First-principles data

According to HSE06, a near-interface oxygen interstitial in a-Al₂O₃/bixbyite-In₂O₃(001) (1.9 Å into the amorphous Al2O3 from interface 2, bonded to 2 Al + 1 In at charge +2, bonded to 4 Al at charge -2) (remark: one site in one model) has a net spin moment (charge state -2) of 0.00 μB, a length of the O atom's shortest bond, to Al (charge state -2) of 1.78 Å and an intrinsic atomic orbital (IAO) charge of the O atom (charge state -2) of -0.88 e.

At the HSE06 level, an O vacancy near the interface of monoclinic HfO₂ with its (001) face on amorphous SiO₂ (6.2 Å into the amorphous SiO2 from interface 1, at a site bonded to 2 Si) (remark: one site in one model) shows a net spin moment (charge state +1) of 1 μB, a shortest distance across the vacancy, Si-Si (charge state +1) of 2.69 Å and a largest Hirshfeld spin of one atom, on Si (charge state +1) of 0.30 μB.

According to HSE06, Y on Mo's site in free-standing monolayer 2H-MoTe2 (remark: such sites, shapes and spins missed their lab check) has a net spin moment (charge +1) of 2 μB, a distance from the Y atom to its nearest neighbour, Te (charge +1) of 2.93 Å, a Bader charge of the Y atom (charge +1) of 1.66 e, a distance from the Y atom to its nearest neighbour, Te (charge 0) of 2.94 Å, a Bader charge of the Y atom (charge 0) of 1.66 e and a distance from the Y atom to its nearest neighbour, Te (charge -1) of 2.93 Å.

At the HSE06 level, missing O atom near the interface of amorphous SiO₂ with amorphous InGaZnO₄, atomistic model 2 (4.2 Å into the amorphous InGaZnO4 from interface 1, at a site bonded to 3 Ga) (remark: one site in one model) shows a net spin moment (charge state 0) of 0.00 μB and a shortest distance across the vacancy, Ga-Ga (charge state 0) of 2.77 Å.

At the HSE06 level, Re on Hf's site beside a vacancy of S in free-standing monolayer 1T-HfS2 (remark: such sites, shapes and spins missed their lab check) shows a net spin moment (charge +2) of 3 μB, a distance from the Re atom to its nearest neighbour, S (charge +2) of 2.27 Å, a Bader charge of the Re atom (charge +2) of 1.30 e, a net spin moment (charge +1) of 2 μB, a distance from the Re atom to its nearest neighbour, S (charge +1) of 2.32 Å and a Bader charge of the Re atom (charge +1) of 1.09 e.

At the HSE06 level, three-coordinated Si defect (2 × Si, 1 × O neighbors) near the interface of Si(001) with a SiO₂/ZrO₂ stack, SiO₂ next to the Si (0.5 Å into the Si from interface 4, the lower (001) face of Si against SiO2) (remark: one site in one model) shows a net spin moment (charge state +1) of 0.00 μB, a length of the Si atom's shortest bond, to O (charge state +1) of 1.595 Å and an intrinsic atomic orbital (IAO) charge of the Si atom (charge state +1) of 0.85 e.

At the HSE06 level, V_O–S complex near the a-Al₂O₃/a-InGaZnO₄ interface (1.2 Å into the amorphous Al2O3 from interface 1) (remark: one site in one model) shows a net spin moment (charge state +2) of 0.00 μB, a length of the S atom's shortest bond, to O (charge state +2) of 1.68 Å and an intrinsic atomic orbital (IAO) charge of the S atom (charge state +2) of 0.35 e.

According to HSE06, the H interstitial at Si₃N₄/polar GaN interfaces (5.4 Å into the GaN from interface 2, the N face, (000-1), of GaN against Si3N4, bonded to 1 Ga + 1 N at charge +1, bonded to 3 Ga at charge -1) (remark: one site in one model) has a net spin moment (charge state +1) of 0.00 μB, a length of the H atom's shortest bond, to N (charge state +1) of 1.007 Å and an intrinsic atomic orbital (IAO) charge of the H atom (charge state +1) of 0.24 e.

According to HSE06, Mo_Se point defect in suspended monolayer 2H-MoSe₂ (remark: such sites, shapes and spins missed their lab check) has a net spin moment (charge +1) of 1 μB and a net spin moment (charge 0) of 2 μB.

At the HSE06 level, a Si dangling bond (backed by three N) near the interface of SiO2 on Si3N4 (model 2) (5.4 Å into the amorphous Si3N4 from interface 1) (remark: one site in one model) shows a net spin moment (charge state +1) of 0.00 μB, a length of the Si atom's shortest bond, to N (charge state +1) of 1.625 Å and an intrinsic atomic orbital (IAO) charge of the Si atom (charge state +1) of 1.52 e.

At the HSE06-D3(BJ) on r²SCAN+rVV10 geometries level, free-standing monolayer h-BN with a single N vacancy (in a periodic sheet of 71 atoms) shows a net spin moment of 1 μB and a calculated gap between the filled and empty levels at Γ of 1.85 eV.

At the HSE06 level, V_O–H complex near the a-HfO₂/a-InGaZnO₄ interface (5.7 Å into the amorphous HfO2 from interface 1) (remark: one site in one model) shows a net spin moment (charge state +1) of 0.00 μB, a length of the H atom's shortest bond, to Hf (charge state +1) of 2.008 Å and an intrinsic atomic orbital (IAO) charge of the H atom (charge state +1) of -0.33 e.

At the HSE06 level, interstitial H near the interface of SiO2 on Si(001) under 1.5% biaxial tension (8.2 Å into the Si from interface 1, bonded to 2 Si at charge +1, bonded to 1 Si at charge -1) (remark: one site in one model) shows a net spin moment (charge state +1) of 0.00 μB, a length of the H atom's shortest bond, to Si (charge state +1) of 1.597 Å and an intrinsic atomic orbital (IAO) charge of the H atom (charge state +1) of -0.14 e.

According to HSE06, V_N near the Si₃N₄/Si(001) interface (0.1 Å into the Si from interface 1, at a site bonded to 3 Si) (remark: one site in one model) has a net spin moment (charge state +1) of 0.00 μB and a shortest distance across the vacancy, Si-Si (charge state +1) of 2.88 Å.

According to HSE06, an O vacancy near the interface of SiO₂ on the polar faces of GaN (1.8 Å into the amorphous SiO2 from interface 2, the N face, (000-1), of GaN against SiO2, at a site bonded to 1 Ga + 1 Si) (remark: one site in one model; the defect moves or rebonds away from this site) has a net spin moment (charge state +2) of 0.00 μB and a shortest distance across the vacancy, Si-Ga (charge state +2) of 3.04 Å.

At the HSE06 level, a silicon dangling bond with one germanium and two silicon neighbors close to the interface of nitrided SiO₂ on Si₀.₇₅Ge₀.₂₅(110) coherently strained to silicon (1.0 Å into the Si0.75Ge0.25 from interface 2) (remark: one site in one model) shows a net spin moment (charge state 0) of 1 μB, a length of the Si atom's shortest bond, to Si (charge state 0) of 2.322 Å, an intrinsic atomic orbital (IAO) charge of the Si atom (charge state 0) of -0.06 e and a largest Hirshfeld spin of one atom, on Si (charge state 0) of 0.57 μB.

At the HSE06 level, P_Se in free-standing monolayer GaSe (remark: such sites, shapes and spins missed their lab check) shows a net spin moment (charge +1) of 0.0 μB, a distance from the P atom to its nearest neighbour, Ga (charge +1) of 2.25 Å, a Bader charge of the P atom (charge +1) of -0.95 e, a net spin moment (charge 0) of 1 μB, a distance from the P atom to its nearest neighbour, Ga (charge 0) of 2.33 Å and a Bader charge of the P atom (charge 0) of -0.73 e.

According to HSE06, a Ge-centred dangling bond with Si₂Ge back-bonds near the SiO₂/Si₀.₅Ge₀.₅(001) interface with Si₀.₅Ge₀.₅ at its own relaxed lattice constant (0.9 Å into the Si0.5Ge0.5 from interface 1) (remark: one site in one model) has a net spin moment (charge state 0) of 1 μB, a length of the Ge atom's shortest bond, to Si (charge state 0) of 2.408 Å, an intrinsic atomic orbital (IAO) charge of the Ge atom (charge state 0) of -0.11 e and a largest Hirshfeld spin of one atom, on Ge (charge state 0) of 0.60 μB.

At the HSE06 level, Mo adatom (on S face) on free-standing Janus 2H-MoSSe monolayer (remark: the same atoms are lower as another defect; may be a broken-symmetry spin state; such sites, shapes and spins missed their lab check) shows a net spin moment (charge -1) of 3 μB.

At the rev-vdW-DF2 on r²SCAN+rVV10 geometries level, one Br atom on freestanding O-doped porous graphene (one C₆ ring removed, O substituting for the 6 rim atoms) (where it lands) shows a net spin moment of 1 μB.

According to HSE06, V_O–H complex near the a-Al₂O₃/a-InGaZn₄O₇ interface (0.4 Å into the amorphous Al2O3 from interface 2) (remark: one site in one model; the passivant doesn't stay bonded at the defect) has a net spin moment (charge state +3) of 0.00 μB, a length of the H atom's shortest bond, to O (charge state +3) of 0.968 Å and an intrinsic atomic orbital (IAO) charge of the H atom (charge state +3) of 0.39 e.

At the HSE06 level, near-interface oxygen vacancy in a-HfO₂/a-Al₂O₃ (0.5 Å into the amorphous HfO2 from interface 2, at a site bonded to 1 Al + 3 Hf) (remark: one site in one model) shows a net spin moment (charge state -1) of 1 μB, a shortest distance across the vacancy, Al-Hf (charge state -1) of 3.02 Å and a largest Hirshfeld spin of one atom, on Hf (charge state -1) of 0.32 μB.

At the HSE06 level, a Si dangling bond (backed by three Si, a centre of the Pb family) with added Cl near the interface of Si₄O₅N₂ on a Si(001) substrate (0.9 Å into the Si from interface 1) (remark: one site in one model) shows a net spin moment (charge state 0) of 0.00 μB, a length of the Cl atom's shortest bond, to Si (charge state 0) of 2.098 Å and an intrinsic atomic orbital (IAO) charge of the Cl atom (charge state 0) of -0.25 e.

At the HSE06 level, a near-interface Zn vacancy with added H in an amorphous HfO₂/amorphous InGaZn₄O₇ stack (2.2 Å into the amorphous InGaZn4O7 from interface 1) (remark: one site in one model; the passivant doesn't stay bonded at the defect; the defect moves or rebonds away from this site) shows a net spin moment (charge state +2) of 1 μB, a length of the H atom's shortest bond, to O (charge state +2) of 0.979 Å, an intrinsic atomic orbital (IAO) charge of the H atom (charge state +2) of 0.36 e and a largest Hirshfeld spin of one atom, on O (charge state +2) of 0.49 μB.

At the HSE06 level, a C vacancy with 4 N in place of 4 Si beside it near the interface of SiO2 on the polar faces of 4H-SiC (3.8 Å into the 4H-SiC from interface 1, the Si face, (0001), of 4H-SiC against SiO2) (remark: one site in one model) shows a net spin moment (charge state +1) of 1 μB and a largest Hirshfeld spin of one atom, on C (charge state +1) of 0.52 μB.

At the HSE06 level, V_O defect in the interface region of Al₂O₃ on Al₀.₂₅Ga₀.₇₅N(0001) (3.2 Å into the amorphous Al2O3 from interface 2, the N face, (000-1), of Al0.25Ga0.75N against Al2O3, at a site bonded to 3 Al) (remark: one site in one model) shows a net spin moment (charge state 0) of 0.00 μB and a shortest distance across the vacancy, Al-Al (charge state 0) of 3.13 Å.

At the HSE06-D3(BJ) on r²SCAN+rVV10 geometries level, one Se atom on pristine 2D SiO₂ (freestanding hexagonal bilayer) (at the transition state for passing through) shows a net spin moment of 2 μB and a calculated gap between the filled and empty levels at Γ (in a periodic sheet of 84 atoms) of 2.46 eV.

According to HSE06, Sb_W point defect in suspended monolayer 2H-WS₂ (remark: such sites, shapes and spins missed their lab check) has a net spin moment (charge +1) of 2 μB, a distance from the Sb atom to its nearest neighbour, S (charge +1) of 2.49 Å, a Bader charge of the Sb atom (charge +1) of 1.59 e, a net spin moment (charge 0) of 1 μB, a distance from the Sb atom to its nearest neighbour, S (charge 0) of 2.48 Å and a Bader charge of the Sb atom (charge 0) of 1.56 e.

According to r²SCAN+rVV10, one W atom on free-standing monolayer 1T-SnS2 with one S vacancy in the upper face (where it lands from above) has a net spin moment of 2 μB.

At the HSE06 level, an adatom of Au on free-standing monolayer SnO (remark: such sites, shapes and spins missed their lab check) shows a net spin moment (charge +2) of 1 μB, a distance from the Au atom to its nearest neighbour, Sn (charge +2) of 2.76 Å, a height of the Au atom above the sheet's outer atomic plane (charge +2) of 1.21 Å, a Bader charge of the Au atom (charge +2) of -0.37 e, a net spin moment (charge +1) of 0.0 μB and a distance from the Au atom to its nearest neighbour, Sn (charge +1) of 2.62 Å.

At the HSE06 level, C substitutional at the S site of freestanding single-layer 1T-ZrS₂ (remark: the same atoms are lower as another defect; such sites, shapes and spins missed their lab check) shows a net spin moment (charge +2) of 0.0 μB, a distance from the C atom to its nearest neighbour, S (charge +2) of 1.87 Å, a Bader charge of the C atom (charge +2) of -1.01 e, a net spin moment (charge +1) of 1 μB, a distance from the C atom to its nearest neighbour, S (charge +1) of 1.78 Å and a Bader charge of the C atom (charge +1) of -1.14 e.

At the HSE06-D3(BJ) on r²SCAN+rVV10 geometries level, atomic hydrogen (one atom) on freestanding 1L 1H-WS₂ with one vacancy in the top S sublayer (where it lands from below) shows a net spin moment of 1 μB, a size of the largest atomic moment that opposes the main one (in its PAW sphere) of 0.12 μB, a size of the largest atomic moment (in its PAW sphere) of 0.44 μB and a calculated gap between the filled and empty levels at Γ (in a periodic sheet of 80 atoms) of 1.05 eV.